Calculated properties

cubic Ba1 Pd1 Sr1 (F-43m) / r²SCAN / ΔHf: -0.40 eV atom⁻¹
orthorhombic rubidium germanium bromide (Pna21) / r2SCAN+rVV10 / electron effective mass for density of states calculations: 0.94 mₑ / conduction band effective density of states Nc at room temperature: 2.3e+19 cm^-3 / energy separation to the next conduction band: 0.00 eV / effective mass of holes: 0.35 mₑ / m*_DOS,h: 0.33 mₑ / effective density of states in the valence band at room temperature: 4.8e+18 cm^-3
rhombohedral Nb3 Ru3 Ta2 (R3m) / r²SCAN / shortest Ta–Ru bond length: 2.70 Å / shortest Nb–Ru bond length: 2.71 Å / dNN(Nb–Nb): 2.74 Å / shortest Ta–Nb bond length: 2.76 Å
tetragonal ordered Mg0.5Zn0.5Al (I4/mmm) / r²SCAN / resistivity–mean free path product along the worst axis: 7.84 ×10⁻¹⁶ Ω m²
Y6PtBi2 (P-62m) / r2SCAN+rVV10 / Bader volume averaged over Y sites: 20.3 Å³ / Bader volume averaged over Pt sites: 42.4 Å³ / Bader volume averaged over Bi sites: 44.6 Å³
tetragonal Ag1 F1 Po1 Sr1 (P4/nmm) / r²SCAN / E_above_hull: 15 meV/atom / cohesive energy of the solid: 3.95 eV atom⁻¹ / density: 7.33 g cm⁻³ / ΔHf (incl. SOC): -1.969 eV atom⁻¹
orthorhombic Co1 Pd1 (Pmma) / r²SCAN / plasma frequency: 6.26 eV / Fermi velocity vF (rms): 5.57 ×10⁵ m/s / ρ0 × λ: 8.90 ×10⁻¹⁶ Ω m² / plasma frequency along the direction where it is lowest: 6.01 eV / maximum plasma frequency: 6.58 eV / ρ × λ (best axis): 7.57 ×10⁻¹⁶ Ω m²
orthorhombic Ag5 Mg1 Sc6 (Immm) / r²SCAN / density of states at the Fermi energy: 0.70 per eV per atom